| crystal | case | functional | remark | result |
|---|---|---|---|---|
| the gas-phase dissociation ZrF4(PMe3)⁻ → ZrF4⁻ + PMe3 | - | ωB97M-V//ωB97X-D3(BJ) | not checked against measurements; the ion is at best metastable; a dipole-bound anion wouldn't show in this basis | 0 K dissociation energy 0.27 eV |
| zincblende SiGe | B_Ge-H_i pair, an ordered alloy, charge -1, spin 1/2, about C3v symmetry, nucleus: Si with 4 Ge at 2.40 Å, 8.09 Å from the atom with the most spin, mean of 3 alike | HSE06 | this charge is never the stable one; probably depends on the cell's size; the isotropic part lacks core polarization | ²⁹Si a_iso -19.5 MHz; A_dip(²⁹Si) (A∥ = A_iso + 2A_dip) -0.69 MHz |
| bare (-111) surface of monoclinic HfO2 | intact adsorbed H2S, surface coverage 0.76 nm⁻² | r2SCAN on r2SCAN+rVV10 geometries | at best metastable, as a reacted form is lower | change in vacuum level on adsorption (after minus before) -0.13 eV |
| atomic N adsorbed on Si(100)-(2×1), with one Cl on each dimer atom | coverage of 0.85 nm⁻² | RPBE-D3//r2SCAN+rVV10 | not checked against measurements; the gap nearly closes, so it's sensitive to the cell and method; a bond of the surface opens | adsorption energy E_ads (negative = exothermic) -4.63 eV; adsorption energy referenced to half a gas-phase N2 molecule 0.43 eV |
| the aqueous cleavage of the Si-O bond of Si(OH)3-OH by HF with HCl | 3 further explicit waters, etchant at 1 mol/L, its parts already together, associative path | r2SCAN-D4/SMD//B3LYP-D4 | this method missed its lab check; the change with temperature is unreliable | per-bond log10 TST rate (rate in s⁻¹) for 1 M preassociated etchant at T = 80 °C 3.5 |
| Mg1 O1 | Pb_Mg center | DD-RSH-CAM | spin-orbit coupling matters here, and is left out; a charge may not be stable; the host's gap may be too wide | (+/2+) level relative to the valence band maximum 4.45 eV; (+/2+) level's depth below the conduction band minimum 4.07 eV; (0/+) level relative to the valence band maximum 4.53 eV; (0/+) level's depth below the conduction band minimum 3.99 eV |
| decomposition of surface-bound CH2 to surface-bound CH and hydrogen adatom on Ru(0001) | - | harmonic transition-state theory on r2SCAN+rVV10//rev-vdW-DF2 | the same calculation in rev-vdW-DF2 missed its lab check on barriers | decadic logarithm of the forward rate coefficient in s⁻¹ at 200 °C 12.9; decadic logarithm of the forward rate coefficient in s⁻¹ at 300 °C 13.0; decadic logarithm of the forward rate coefficient in s⁻¹ at 400 °C 13.0; log10(k_rev/s⁻¹) at 300 °C, per site at unit coverages 6.9 |
| the reaction Ti(N(CH3)2)2Cl2* → Ti(N(CH3)2)Cl2* + N(CH3)2* on Si-terminated C54-TiSi2(111) precovered with 17.6 Si per nm² | 1.36 nm² cell | harmonic transition-state theory on RPBE//rev-vdW-DF2 | the surface itself rearranges; the layer rearranges into a lower form than its reference; the layer has a lower arrangement that the search missed; the saddle has no imaginary mode on a rigid slab; counts from the reactant's rearranged layer; the search may have missed a lower arrangement of the layer; DFT didn't follow the whole path | log10(k_rev/s⁻¹) at 300 °C, per site at unit coverages 3.4 |
| the gas-phase dissociative ionization e⁻ + ScH2 → ScH⁺ + H + 2 e⁻ | - | B2GP-PLYP-D3(BJ)//ωB97X-D3(BJ) | not checked against measurements | 0 K thermochemical limit for the reaction 8.98 eV |
| wurtzite Al0.75Sc0.25N with Ga on 16.7% of the cation sites | (0001) film at -3% biaxial strain, one quasi-random Al28Sc12Ga8N48 cell | PBEsol | not checked against measurements | unit-cell edge length a 3.135 angstrom; lattice constant c 5.195 angstrom |
| NO adsorbed on Si-terminated NbSi2(10-12) | - | r2SCAN+rVV10//rev-vdW-DF2 | the same calculation in rev-vdW-DF2 missed its lab check; the surface itself rearranges; some starts fell apart, so it may be short-lived | E_ads (negative if bound) -2.82 eV; formation energy taking NH3(g), H2O(g) and H2(g) as reference states 1.64 eV |
| outward C diffusion at CoSi2(111) (Si-terminated) | carbon at 2.0 atoms per nm², moving from its lowest energy minimum at depths of 2.58 to 5.16 Å to its lowest at depths up to 2.58 Å | BEEF-vdW + harmonic transition-state theory on rescaled rev-vdW-DF2 geometries and vibrations | not checked against measurements; the thin clean slab is slightly more stable with its upper planes slid; a whole plane shifted sideways, so it may depend on the slab's size; metastable, as a structure with a displaced host atom lies lower; the saddle leads to a state with a displaced host atom | log₁₀(k/s⁻¹) at 200 °C 7.0; log₁₀(k/s⁻¹) at 300 °C 8.1; log₁₀(k/s⁻¹) at 400 °C 8.9 |
| the reaction SiClN(CH3)2* → SiN(CH3)2* + Cl* on Si-terminated ZrSi2(021) (axes c < a < b) | - | harmonic transition-state theory on RPBE//rev-vdW-DF2 | the barrier may be too low, as DFT didn't follow the whole path | decadic logarithm of the forward rate coefficient in s⁻¹ at 200 °C 13.0; decadic logarithm of the forward rate coefficient in s⁻¹ at 300 °C 13.1; decadic logarithm of the forward rate coefficient in s⁻¹ at 400 °C 13.1; log10(k_rev/s⁻¹) at 300 °C, per site at unit coverages 2.6 |
| gas-phase bond fission of FeCl3 yielding FeCl2 + Cl | - | ωB97M-V//ωB97X-D3(BJ) | not checked against measurements | energy required to break the bond at T = 0 K 2.15 eV |
| reaction CN* → C* + N* on Ir(111) precovered with 7.8 CH per nm² | supercell area of 1.03 nm² | rev-vdW-DF2 | the barrier may be too high, as the path starts above the reactants' lowest state | C-N bond length in the transition state (breaking bond) 1.92 angstrom; magnitude of the imaginary vibrational wavenumber at the saddle point, slab kept rigid 534 cm-1; net adsorbate charge at the transition state from Bader analysis -0.91 e; ΔE_ZPE‡ for the forward reaction -0.07 eV |
| amorphous indium gallium zinc oxide with an atomic ratio of In:Ga:Zn = 10:1:1 | O atom (neighbours Ga at 1.87 Å (which has 4 O), In at 2.11 Å (5 O), In at 2.22 Å (5 O)), quenched structure 1, no defects, broadening of 1 eV, energy axis shifted so the ZnO peak matches experiment | r2SCAN with a full core hole | not checked against measurements; a learned potential made the glass | O K-edge XAS peak cross-section (1st of 2 peaks) 1.05 Mb; σ_abs at O K-edge peak 2 of 2 0.49 Mb |